Computed values

With r2SCAN+U+rVV10, we obtain for Tl2V3Br8 [C2/m] a mean Bader effective charge Q<sub>B</sub> of Tl of 0.71 e, a mean Bader effective charge Q<sub>B</sub> of V of 1.35 e and a mean Bader effective charge Q<sub>B</sub> of Br of -0.69 e.
With DFT (r2SCAN), we obtain for orthorhombic Sr<sub>4</sub>Al<sub>5</sub>Ge<sub>6</sub> [Cmc2<sub>1</sub>, No. 36] a ρλ along the worst axis of 82.2 ×10⁻¹⁶ Ω m².
With DFT (r2SCAN), we obtain for MgRuAs [Pnma] a principal EFG component V<sub>zz</sub> at the Mg site of -1.28 ×10²¹ V/m², an electric field gradient asymmetry η at the magnesium nucleus of 0.10, a magnitude of C<sub>Q</sub>(Mg) of 6.17 MHz, a position of the highest-frequency peak in the magnesium NQR spectrum of 1.85 MHz, a principal EFG component V<sub>zz</sub> at the Ru site of -2.70 ×10²¹ V/m² and an electric field gradient asymmetry η at the ruthenium nucleus of 0.54.
Calculations on monoclinic Ba<sub>7</sub>Sc<sub>7</sub>F<sub>34</sub> [C2/m, No. 12] with DFT (r2SCAN) yield a shortest Sc–F distance of 1.98 angstrom and a shortest Ba–F distance of 2.60 angstrom.